Calculated properties

amorphous InGaZnO4 with 6.9 OH per nm², band of the antisymmetric deformation of CH3 bonded to C (2 modes per cell) at the reacting site after the step O-H* + ZnEt2 → O-ZnEt* + C2H6, 1.2 nm² cell
functional: r2SCAN+rVV10
remark: such values missed their lab check in r2SCAN+rVV10; one small patch, and a learned potential made the glass; noisy force constants; the product may have lower forms
intensity-weighted band centre (harmonic): 1486 cm⁻¹
harmonic frequency of the deuterated isotopologue (D replacing H): 1071 cm⁻¹

amorphous Ga-Zn oxide (Ga:Zn = 1:1), defect-free, quenched sample 4
functional: LAK ΔSCF on r2SCAN geometries
remark: such values missed their lab check; a learned potential made the glass
offset of the mean oxygen 1s minus gallium 2p binding-energy difference from the crystalline beta-Ga2O3 value: -0.09 eV
shift in the average binding-energy separation (O 1s minus Zn 2p) with respect to crystalline ZnO: -0.14 eV

In-Ga-O in the amorphous phase (In:Ga at. ratio 1:5), O atom (bonded to 3 Ga; 3.62 Å from the defect) at interstitial H (charge -1; as H on metal; nearest metals Ga at 1.6 Å, Ga at 2.3 Å, Ga at 2.4 Å, Ga at 2.9 Å and In at 3.2 Å)
functional: r²SCAN
remark: not checked against measurements; a learned potential made the glass; usually not the lowest form at this charge; without the cell's charged background, about 0.2 eV higher per unit of positive charge; with the core hole its sign may differ
initial-state ΔBE(O 1s) vs. the O mean in the defect-free film: -0.01 eV
initial-state O 1s core-level binding energy shift relative to the same atom in the defect-free structure: 0.17 eV

single-layer WSe2 with an amorphous HfO2 overlayer, O atom (bonded to 2 Hf at 1.93 to 1.98 Å with an angle of 109°; 3.0 Å from the defect's centre; 1.2 Å into the amorphous HfO2 from the interface) at an O dangling bond (backed by one Hf) with Cl in place of the O (charge 0; 1.2 Å into the amorphous HfO2 from the interface) in a stack
functional: PBEsol ΔSCF on HSE06+D3(BJ) geometries
remark: atoms' shifts narrowly missed their lab check; one small model of the interface
O 1s binding energy shift relative to the average inside the defect-free amorphous HfO2: -0.87 eV
ΔE_init(O 1s) relative to the mean binding energy inside defect-free a-HfO2: -0.76 eV
core-hole relaxation contribution to the O 1s chemical shift vs. the defect-free a-HfO2 interior average: -0.11 eV

reaction Rh(acac)(cod)* → Rh(cod)* + acac* on Rh(111) precovered with 2.5 CH3 per nm², 1.57 nm² cell, acac: acetylacetonate, cod: 1,5-cyclooctadiene
functional: rev-vdW-DF2
remark: this method missed its lab check on clean surfaces' barriers; the layer rearranges into a higher form than its reference, and a lower one may exist; the search may have missed a lower arrangement of the layer; DFT didn't follow the whole path
ETS − EIS, with the adsorbed reactant as initial state: 0.50 eV

an extra Br atom in amorphous Ru50Ta50, mean over cells, without zero-point energy
functional: RPBE on rescaled r2SCAN geometries
remark: not checked against measurements; the chain of hops may not join up in DFT; for H in metallic glasses such barriers are mostly above the measured ones; a learned potential made the glass
per-atom permeation barrier relative to gaseous Br2: 4.41 eV

rutile tin(IV) oxide, Os substitutional on Sn, M_tot = 2 μ_B at q = +2, M_tot = 3 μ_B at q = +1, metastable state at q = +2
functional: r2SCAN + one-dimensional multiphonon theory with HSE06 coupling
remark: a lower electronic state was found; other routes probably dominate; such values missed their lab check badly, and real capture can be far faster
hole capture cross-section σp at 300 K via direct multiphonon emission, defect charge q = +1 before capture: 2.3e-21 cm²

reaction NiCp2* → Ni(cyclo[CCHCHCHCH])(Cp)* + H* on Ni/Si-terminated NiSi(111) precovered with 7.8 Ni per nm², surface cell area 1.54 nm²
functional: RPBE//rev-vdW-DF2
remark: an adsorbate's ring lies on the surface, and has nearly left its metal; the barrier may be far too high, as the path may not begin at the reactant's lowest pose
ETS − EIS, with the adsorbed reactant as initial state: 0.95 eV